Calculated properties

tetragonal In3GaTe4 in I422, No. 97, -1.6% uniaxial strain along [001] by optB88-vdW => mean atomic volume 32.7 A^3/atom